Computed values

crystal & symmetry & functional & result \\
\hline
Ag$_{6}$TeS$_{2}$ & C2/m & r2SCAN+rVV10 & per-atom electron population of the occupied S(3p) states 4.9; normalized first moment of the occupied S 3p projected density of states about E$_{F}$ -3.77 eV \\
TlTiSnCl6 & C2/c & r2SCAN+U+rVV10 & EFG V$_{zz}$ (Tl) 7.86 ×10²¹ V/m²; electric field gradient asymmetry η at the thallium nucleus 0.69; EFG V$_{zz}$ (Ti) 6.00 ×10²¹ V/m²; electric field gradient asymmetry η at the titanium nucleus 0.03; Ti quadrupolar coupling constant C$_{Q}$ (absolute value) 35.8 MHz; highest-frequency Ti NQR line 7.67 MHz \\
La$_{2}$SnO$_{2}$Se$_{3}$ & Pnma & r²SCAN & formation energy per atom -2.29 eV/atom \\
Al2TeS2 & I41md & r2SCAN+rVV10 & in-plane electron effective mass m*$_{ab}$ 0.49 m0; electron effective mass along c 0.58 m0 \\
TiZn$_{3}$ & P6$_{3}$/mmc & r²SCAN & density of states at the Fermi energy 0.48 per eV per atom \\
Ti$_{3}$TaSn$_{2}$C$_{2}$ & P3m1 & r²SCAN & imaginary part of the interband dielectric function at 3 eV 15; imaginary part of the interband dielectric function at 5 eV 13 \\
YScZnAl & F$\bar{4}$3m & r²SCAN & free-carrier plasma frequency 3.42 eV; RMS Fermi velocity 4.01 ×10⁵ m/s; product of electrical resistivity ρ and carrier mean free path λ 17.9 ×10⁻¹⁶ Ω m² \\
CuPdTe$_{3}$ & P2$_{1}$/m & r2SCAN+rVV10 & shortest Cu–Te bond length 2.51 Å; shortest Pd–Te bond length 2.67 Å \\
RaSc$_{2}$F$_{8}$ & C2/m & r2SCAN with spin–orbit coupling & spin splitting of the valence band 0.00 meV; VB spin-splitting coefficient α 0.00 eV Å; CB spin splitting 0.00 meV; spin-splitting parameter α of the conduction band 0.00 eV Å \\
HoPo & Fm$\bar{3}$m & r2SCAN+rVV10 & reflectance at a wavelength of 450 nm 21 %; reflectance at a wavelength of 550 nm 21 %; reflectance at a wavelength of 633 nm 40 %; reflectance at a wavelength of 650 nm 43 % \\
FrWF$_{6}$ & C2/c & r2SCAN+U & electron effective mass along the b axis 35 m0; electron effective mass m$_{e}$* at 3° to [10$\bar{1}$] 38 m0 \\
La$_{8}$Ir$_{3}$Te$_{4}$Se & R$\bar{3}$m & r2SCAN+rVV10 & ρλ along the worst axis 39.6 ×10⁻¹⁶ Ω m²; transport spin polarization -8 % \\
CaAgNiF6 & C2/c & r2SCAN+U & m$_{e}$* 2.80 m0 \\
LiBaYO$_{3}$ & Cmcm & r²SCAN & formation energy per atom -3.06 eV/atom \\
HfSn(BO$_{3}$)$_{2}$ & R$\bar{3}$ & r²SCAN & cell volume per atom 12.0 Å^3/atom \\
In$_{12}$Sn$_{3}$Bi & P4/mmm & r²SCAN & width of the energy range where the principal components of Re ε differ in sign 0.00 eV; interband ε$_{2}$ averaged over 800–2500 nm 64 \\